Relaxed structures from a DFT study of Ni on Ga's site at the perfect basal screw dislocation in GaN (P63mc)

They can include metastable forms and reference structures, such as a clean host or a free molecule. Learned potentials proposed many of the starting structures, and made any amorphous part.

The defect in the dipole's cell (Ga287N288Ni, charge +1, net moment 2 μB), relaxed in r2SCAN:
576
Lattice="16.6421 -15.5336 1.5917 16.5744 15.5336 -1.592 0 0 12.7345" pbc="T T T"
N 23.27 7.417 -0.705
Ga 10.366 8.08 -0.625
N 12.208 7.451 -0.473
Ga 21.434 8.09 -0.52
N 21.439 10.04 -0.5
Ga 12.21 10.668 -0.489
N 21.423 4.859 -0.397
Ga 12.221 5.499 -0.414
N 17.739 7.457 -0.407
Ga 15.898 8.092 -0.398
N 15.9 10.041 -0.404
Ga 17.739 10.681 -0.399
N 15.907 4.863 -0.308
Ga 17.739 5.509 -0.317
N 17.734 12.631 -0.328
Ga 15.896 13.265 -0.304
N 12.207 2.264 -0.178
Ga 21.301 2.93 -0.172
N 17.724 2.271 -0.119
Ga 15.889 2.914 -0.136
N 22.984 2.076 0.013
N 15.926 -0.32 0.146
Ga 17.754 0.321 0.13
Ga 12.24 0.319 0.184
N 3.86 2.274 0.204
Ga 29.737 2.913 0.17
N 17.766 -2.908 0.334
Ga 15.927 -2.27 0.306
N 21.401 -0.384 0.255
N 25.98 2.25 0.319
N 12.245 -2.917 0.389
Ga 21.432 -2.317 0.444
N 10.429 -0.322 0.377
Ga 23.221 0.21 0.45
Ga 10.412 -2.265 0.529
N 10.403 -5.498 0.643
Ga 7.611 2.904 0.561
N 7.615 4.853 0.612
Ga 26.051 5.5 0.607
Ga 23.305 -4.86 0.668
N 23.291 -2.9 0.653
N 27.012 -5.499 0.94
Ga 6.7 -4.844 0.931
Ga 24.199 8.082 0.867
N 6.691 -2.893 0.959
N 24.224 4.843 0.966
Ga 9.445 5.488 0.967
N 9.432 7.442 0.954
Ga 27.015 -2.271 1.059
Ga 24.254 2.912 1.079
N 20.502 7.458 1.087
Ga 13.135 8.085 1.126
N 13.138 10.035 1.108
Ga 20.505 10.68 1.109
N 28.849 -2.915 1.197
Ga 4.854 -2.268 1.17
N 27.022 -0.32 1.201
N 9.395 2.25 1.247
N 13.149 4.859 1.203
Ga 20.494 5.515 1.202
N 14.977 7.453 1.194
Ga 18.66 8.096 1.177
N 18.665 10.044 1.183
Ga 14.976 10.674 1.189
Ga 6.645 0.352 1.314
N 18.661 4.869 1.284
Ga 14.982 5.503 1.27
N 14.974 12.624 1.272
Ga 18.659 13.267 1.272
N 4.838 -0.319 1.385
N 32.533 -0.318 1.442
Ga 28.842 0.313 1.396
Ga 13.135 2.912 1.405
Ga 1.148 0.327 1.472
N 14.97 2.27 1.473
N 20.419 2.257 1.455
Ga 18.608 2.921 1.469
N 14.99 -13.265 1.705
Ga 18.68 -12.613 1.744
Ga 14.998 0.321 1.72
N 13.174 -0.322 1.791
N 18.664 -0.327 1.757
Ga 20.483 0.313 1.787
N 28.808 2.26 1.75
Ga 4.795 2.926 1.836
N 18.697 -10.663 1.906
Ga 15.015 -10.031 1.908
N 15.007 -2.91 1.912
Ga 18.68 -2.278 1.926
Ga 26.995 2.912 1.919
N 13.174 -10.676 1.965
Ga 20.534 -10.024 1.997
N 15.005 -8.082 1.986
Ga 13.168 -7.445 2.049
Ga 18.691 -7.445 2.008
N 18.69 -5.496 2.005
Ga 15.007 -4.859 1.993
N 20.516 -2.923 2.042
Ga 13.169 -2.27 1.956
Ga 9.446 0.322 1.96
N 6.59 2.243 2.023
N 20.532 -8.075 2.098
N 13.169 -5.498 2.069
Ga 20.531 -4.872 2.087
N 24.282 -0.35 2.09
N 9.464 -8.089 2.217
Ga 9.47 -4.854 2.249
N 9.463 -2.906 2.162
N 26.996 4.853 2.153
Ga 6.664 5.487 2.194
Ga 24.236 -7.455 2.307
N 24.241 -5.497 2.281
Ga 24.246 -2.294 2.267
N 7.633 -5.499 2.497
Ga 26.082 -4.869 2.522
Ga 7.64 -2.253 2.541
N 23.269 7.439 2.482
N 26.074 -2.916 2.611
N 10.391 4.851 2.6
Ga 23.266 5.489 2.574
Ga 10.367 8.077 2.56
N 12.209 7.449 2.711
Ga 21.431 8.094 2.664
N 21.437 10.043 2.684
Ga 12.212 10.664 2.695
N 3.922 -2.903 2.76
Ga 29.78 -2.276 2.814
N 7.688 -0.311 2.754
Ga 26.053 0.31 2.808
N 23.182 2.222 2.819
Ga 10.38 2.908 2.838
N 21.431 4.866 2.783
Ga 12.222 5.498 2.771
N 17.739 7.458 2.777
Ga 15.898 8.091 2.786
N 15.901 10.04 2.779
Ga 17.74 10.68 2.784
N 15.905 4.864 2.878
Ga 17.737 5.511 2.87
N 17.736 12.63 2.856
Ga 15.898 13.263 2.879
N 2.077 -0.316 3.038
N 29.781 -0.324 2.97
Ga 3.902 0.34 3.025
N 12.208 2.264 3.008
Ga 21.391 2.914 2.979
Ga 31.61 0.319 3.052
N 17.71 2.27 3.082
Ga 15.881 2.915 3.056
N 17.754 -13.26 3.311
Ga 15.925 -12.62 3.314
N 15.919 -0.321 3.334
Ga 17.744 0.322 3.322
N 21.44 -0.331 3.423
Ga 12.241 0.319 3.369
N 3.86 2.274 3.386
Ga 29.752 2.913 3.351
N 15.936 -10.671 3.485
Ga 17.774 -10.027 3.503
N 17.761 -2.908 3.525
Ga 15.923 -2.27 3.492
Ga 23.248 0.333 3.532
N 26 2.249 3.497
N 21.464 -10.657 3.591
Ga 12.256 -10.028 3.584
N 12.239 -8.082 3.648
N 17.768 -8.078 3.593
Ga 15.93 -7.443 3.579
N 15.929 -5.494 3.587
Ga 17.768 -4.858 3.589
N 12.246 -2.916 3.574
Ga 21.454 -2.284 3.625
N 10.43 -0.322 3.561
Ga 21.464 -7.45 3.707
N 21.467 -5.497 3.693
Ga 12.244 -4.861 3.666
Ga 10.412 -2.265 3.712
Ga 7.611 2.904 3.746
Ga 10.401 -7.443 3.796
N 10.403 -5.496 3.827
N 23.292 -2.908 3.841
N 7.614 4.853 3.797
Ga 26.057 5.502 3.788
N 23.303 -8.092 3.877
Ga 23.305 -4.864 3.854
Ga 24.204 8.095 4.049
N 27.014 -5.504 4.126
Ga 6.7 -4.845 4.112
N 6.691 -2.893 4.141
N 9.432 7.442 4.139
Ga 27.023 -2.279 4.239
Ga 24.231 2.912 4.227
N 24.229 4.856 4.151
Ga 9.445 5.488 4.152
N 20.502 7.46 4.271
Ga 13.136 8.084 4.31
N 13.14 10.033 4.293
Ga 20.504 10.683 4.292
N 28.855 -2.92 4.381
Ga 4.854 -2.269 4.353
N 27.039 -0.329 4.38
N 9.394 2.25 4.431
N 13.15 4.86 4.388
Ga 20.5 5.513 4.376
N 14.978 7.452 4.379
Ga 18.661 8.096 4.361
N 18.665 10.045 4.368
Ga 14.978 10.673 4.373
Ga 6.644 0.352 4.497
N 18.668 4.869 4.466
Ga 14.984 5.503 4.457
N 14.977 12.623 4.456
Ga 18.658 13.268 4.456
N 4.837 -0.319 4.569
N 32.538 -0.32 4.626
Ga 28.855 0.312 4.576
N 20.467 2.271 4.614
Ga 13.136 2.913 4.593
Ga 18.644 2.92 4.643
Ga 1.151 0.327 4.655
N 14.971 2.271 4.666
N 15.004 -13.266 4.89
Ga 18.681 -12.613 4.926
N 18.683 -0.319 4.936
Ga 14.998 0.322 4.909
N 28.823 2.259 4.931
N 13.174 -0.321 4.978
Ga 20.504 0.332 4.964
Ga 4.795 2.926 5.02
N 13.182 -10.675 5.148
N 18.697 -10.663 5.089
Ga 15.019 -10.029 5.091
N 15.007 -2.908 5.099
Ga 13.169 -2.269 5.14
Ga 18.688 -2.271 5.107
Ga 9.446 0.322 5.144
Ga 27.009 2.917 5.074
Ga 20.535 -10.023 5.181
N 15.008 -8.081 5.17
Ga 13.171 -7.442 5.232
Ga 18.694 -7.44 5.192
N 18.696 -5.489 5.189
Ga 15.008 -4.857 5.178
N 20.527 -2.904 5.219
N 24.293 -0.318 5.241
N 6.589 2.243 5.207
N 20.533 -8.074 5.284
N 13.17 -5.496 5.253
Ga 20.536 -4.859 5.268
N 9.464 -2.902 5.345
N 27.006 4.856 5.332
N 9.466 -8.084 5.4
Ga 9.473 -4.849 5.432
Ga 24.249 -2.268 5.434
Ga 6.663 5.488 5.378
Ga 24.236 -7.454 5.491
N 24.242 -5.497 5.466
N 7.635 -5.489 5.681
Ga 26.081 -4.867 5.703
Ga 7.64 -2.252 5.723
Ga 23.271 5.511 5.741
N 23.27 7.456 5.663
Ga 10.366 8.081 5.744
N 26.072 -2.913 5.789
N 10.39 4.852 5.785
Ga 21.43 8.101 5.845
N 3.922 -2.901 5.944
N 7.687 -0.31 5.937
N 12.208 7.451 5.895
N 21.436 10.049 5.868
Ga 12.213 10.663 5.879
Ga 29.784 -2.279 5.997
Ga 26.063 0.314 5.968
N 23.203 2.236 5.959
Ga 10.379 2.908 6.022
N 21.439 4.88 5.966
Ga 12.221 5.5 5.955
N 17.74 7.456 5.961
Ga 15.899 8.091 5.97
N 15.901 10.04 5.964
Ga 17.739 10.681 5.968
N 17.734 12.631 6.04
N 15.912 4.863 6.062
Ga 17.744 5.508 6.052
Ga 15.896 13.264 6.064
N 2.076 -0.316 6.224
N 29.79 -0.328 6.151
Ga 3.901 0.34 6.21
Ga 31.616 0.318 6.234
N 12.206 2.264 6.192
Ga 15.902 2.914 6.24
Ga 21.413 2.932 6.15
N 17.743 2.275 6.266
N 17.761 -13.261 6.495
Ga 15.935 -12.619 6.496
N 15.933 -0.316 6.518
Ga 17.761 0.326 6.504
Ga 29.768 2.914 6.525
N 21.453 -0.316 6.603
Ga 12.24 0.32 6.554
N 3.86 2.275 6.571
N 15.94 -10.67 6.668
Ga 17.777 -10.025 6.687
N 17.769 -2.901 6.708
Ga 15.929 -2.267 6.675
N 10.429 -0.32 6.745
Ga 23.26 0.346 6.688
N 26.025 2.255 6.657
N 21.464 -10.657 6.774
Ga 12.264 -10.026 6.763
N 12.242 -8.079 6.831
N 17.771 -8.075 6.777
Ga 15.933 -7.441 6.762
N 15.933 -5.491 6.771
Ga 17.772 -4.853 6.773
N 12.245 -2.914 6.758
Ga 21.461 -2.271 6.805
Ga 21.465 -7.442 6.89
N 21.47 -5.486 6.875
Ga 12.246 -4.859 6.85
Ga 10.413 -2.263 6.896
Ga 7.61 2.904 6.929
Ga 10.405 -7.438 6.975
N 10.405 -5.492 7.01
Ga 23.309 -4.851 7.035
N 23.302 -2.888 7.019
N 7.614 4.854 6.98
Ga 26.069 5.514 6.959
N 23.302 -8.09 7.061
Ga 24.207 8.108 7.227
N 27.013 -5.498 7.311
Ga 6.7 -4.839 7.295
N 6.69 -2.888 7.325
Ga 24.278 2.95 7.332
N 24.236 4.883 7.314
Ga 9.444 5.49 7.335
N 9.431 7.445 7.322
Ga 27.025 -2.285 7.413
Ga 4.854 -2.267 7.536
N 27.046 -0.334 7.544
N 20.502 7.465 7.454
Ga 13.136 8.086 7.494
Ga 18.66 8.099 7.544
N 13.138 10.036 7.478
Ga 20.503 10.687 7.475
N 28.856 -2.921 7.563
N 9.393 2.25 7.615
N 13.151 4.861 7.571
Ga 14.985 5.503 7.638
Ga 20.502 5.521 7.555
N 14.977 7.453 7.562
N 18.665 10.047 7.551
Ga 14.976 10.674 7.557
N 14.972 12.624 7.641
Ga 18.658 13.269 7.64
Ga 6.644 0.353 7.681
N 18.676 4.869 7.652
N 4.837 -0.317 7.753
N 32.533 -0.319 7.815
Ga 1.148 0.328 7.841
Ga 28.864 0.306 7.753
N 14.974 2.271 7.842
N 20.529 2.284 7.816
Ga 13.138 2.913 7.773
Ga 18.673 2.92 7.832
N 15.015 -13.267 8.072
Ga 18.68 -12.613 8.112
N 18.704 -0.31 8.121
Ga 15.001 0.323 8.09
N 28.848 2.253 8.104
N 13.177 -0.32 8.16
Ga 20.531 0.34 8.156
Ga 4.794 2.926 8.204
Ga 27.049 2.907 8.212
N 13.187 -10.675 8.33
N 18.697 -10.662 8.273
Ga 15.024 -10.028 8.274
N 15.008 -2.907 8.28
Ga 13.17 -2.268 8.323
Ga 18.695 -2.265 8.29
Ga 9.445 0.322 8.328
Ga 20.535 -10.022 8.364
N 15.009 -8.08 8.353
Ga 13.173 -7.441 8.415
Ga 18.695 -7.438 8.376
N 13.171 -5.495 8.437
N 18.7 -5.486 8.372
Ga 15.01 -4.856 8.36
N 20.537 -2.892 8.402
N 24.281 -0.287 8.444
N 6.589 2.243 8.391
N 20.533 -8.073 8.465
Ga 20.54 -4.851 8.451
N 9.464 -2.899 8.529
N 27.01 4.846 8.505
N 9.469 -8.077 8.582
N 24.242 -5.49 8.647
Ga 9.475 -4.845 8.615
Ga 24.242 -2.254 8.619
Ga 6.664 5.488 8.561
Ga 24.236 -7.45 8.674
N 23.266 7.476 8.837
N 7.637 -5.48 8.864
Ga 26.079 -4.857 8.887
Ga 7.64 -2.251 8.908
Ga 23.267 5.542 8.896
Ga 10.365 8.083 8.927
N 26.069 -2.897 8.972
N 10.39 4.852 8.967
Ga 21.425 8.108 9.028
N 3.921 -2.898 9.128
N 7.687 -0.309 9.121
Ga 26.072 0.27 9.124
Ga 12.221 5.5 9.138
N 12.207 7.452 9.078
N 17.741 7.458 9.144
N 15.901 10.042 9.148
N 21.434 10.053 9.051
Ga 12.209 10.668 9.063
Ga 29.777 -2.277 9.183
N 23.312 2.304 9.173
Ga 10.379 2.909 9.204
N 15.911 4.864 9.244
N 21.445 4.894 9.153
Ga 17.743 5.509 9.234
Ga 15.898 8.092 9.153
Ga 17.739 10.682 9.152
N 17.734 12.632 9.224
Ga 15.895 13.265 9.248
N 29.774 -0.325 9.344
N 2.076 -0.315 9.408
Ga 3.901 0.34 9.394
Ga 31.606 0.319 9.423
N 12.206 2.264 9.373
N 17.736 2.273 9.433
Ga 15.898 2.915 9.416
Ga 21.444 2.964 9.371
N 17.757 -13.26 9.682
Ga 15.929 -12.62 9.686
N 15.933 -0.317 9.698
Ga 12.24 0.32 9.736
Ga 17.762 0.325 9.683
Ga 29.747 2.912 9.723
N 21.49 -0.291 9.796
N 26.065 2.215 9.782
N 3.859 2.275 9.755
N 15.938 -10.671 9.855
Ga 12.27 -10.027 9.944
Ga 17.775 -10.026 9.871
Ga 15.932 -7.441 9.946
N 12.246 -2.914 9.941
N 17.768 -2.902 9.885
Ga 15.929 -2.268 9.857
N 10.43 -0.321 9.929
N 21.463 -10.657 9.958
N 12.242 -8.081 10.014
N 17.77 -8.077 9.958
N 15.933 -5.492 9.953
Ga 12.246 -4.858 10.034
Ga 17.771 -4.854 9.954
Ga 21.47 -2.261 9.992
Ga 23.312 0.371 9.956
Ga 21.466 -7.446 10.071
N 21.472 -5.492 10.054
Ga 10.413 -2.263 10.081
Ga 7.611 2.904 10.112
Ga 26.083 5.517 10.127
N 23.303 -8.09 10.243
Ga 10.407 -7.434 10.156
N 10.405 -5.491 10.194
Ga 23.309 -4.852 10.218
N 23.303 -2.888 10.202
Ni 24.515 3.088 10.229
N 7.614 4.854 10.163
Ga 24.198 8.091 10.42
N 27.01 -5.494 10.493
Ga 6.7 -4.842 10.481
N 6.691 -2.89 10.51
N 24.2 4.884 10.465
Ga 9.445 5.489 10.518
N 9.431 7.444 10.504
Ga 27.014 -2.273 10.608
N 20.502 7.464 10.638
N 28.846 -2.914 10.749
Ga 4.854 -2.268 10.721
Ga 20.499 5.523 10.745
N 14.976 7.453 10.745
Ga 13.135 8.087 10.677
Ga 18.659 8.099 10.729
N 13.137 10.037 10.659
N 18.665 10.046 10.735
Ga 14.975 10.675 10.74
Ga 20.504 10.683 10.662
N 27.009 -0.315 10.75
N 9.394 2.25 10.797
N 13.15 4.86 10.753
N 18.671 4.869 10.833
Ga 14.983 5.503 10.82
N 14.97 12.626 10.823
Ga 18.658 13.269 10.823
N 4.837 -0.318 10.937
Ga 28.834 0.312 10.945
Ga 6.644 0.352 10.865
N 32.532 -0.318 10.997
Ga 1.147 0.327 11.024
N 14.972 2.27 11.02
N 20.484 2.27 10.969
Ga 13.137 2.913 10.955
Ga 18.645 2.919 11.002
N 14.998 -13.266 11.263
Ga 18.68 -12.613 11.296
N 13.176 -0.321 11.342
N 18.693 -0.318 11.3
Ga 15 0.322 11.27
Ga 20.52 0.321 11.339
N 28.781 2.265 11.296
Ga 4.795 2.926 11.387
N 13.179 -10.676 11.518
N 18.697 -10.663 11.457
Ga 15.019 -10.031 11.46
Ga 20.535 -10.023 11.548
N 15.007 -8.082 11.537
Ga 15.009 -4.858 11.544
N 15.008 -2.909 11.463
Ga 13.17 -2.269 11.507
Ga 18.69 -2.272 11.471
Ga 9.445 0.322 11.511
Ga 26.964 2.918 11.485
N 20.533 -8.074 11.648
Ga 13.17 -7.443 11.601
Ga 18.693 -7.443 11.559
N 13.17 -5.498 11.62
N 18.694 -5.493 11.554
Ga 20.534 -4.867 11.627
N 20.526 -2.915 11.567
N 6.59 2.243 11.574
N 9.463 -2.904 11.713
N 24.26 -0.291 11.655
N 26.983 4.856 11.696
Ga 6.664 5.487 11.745
N 9.465 -8.083 11.762
N 24.241 -5.493 11.83
Ga 9.471 -4.85 11.801
Ga 24.238 -2.266 11.808
Ga 24.236 -7.452 11.857
N 7.634 -5.493 12.051
Ga 26.078 -4.86 12.073
Ga 7.64 -2.252 12.092
Ga 23.262 5.456 12.121
N 26.064 -2.9 12.161
N 10.391 4.851 12.15
N 3.922 -2.9 12.313
N 7.687 -0.31 12.305
Ga 29.776 -2.273 12.366
Ga 26.031 0.323 12.361
Ga 10.38 2.908 12.387
N 29.771 -0.319 12.521
N 2.076 -0.316 12.59
Ga 3.901 0.34 12.577
Ga 31.603 0.32 12.603
N 17.755 -13.26 12.865
Ga 15.926 -12.62 12.869
N 15.936 -10.671 13.039
N 21.463 -10.657 13.141
Ga 12.256 -10.031 13.132
Ga 17.774 -10.028 13.055
N 17.768 -8.079 13.143
Ga 15.93 -7.444 13.13
N 15.931 -5.495 13.137
Ga 17.77 -4.859 13.137
N 12.237 -8.085 13.197
N 21.465 -5.493 13.241
Ga 12.244 -4.861 13.217
Ga 10.4 -7.444 13.349
Ga 21.464 -7.447 13.256
N 23.302 -8.091 13.427
